First-principles data

r²SCAN+SOC predicts that the (10-10) surface plane of hexagonal Sc3Pt2Ga3 in P-62m (18.3 Å film) has a WF of 3.69 eV.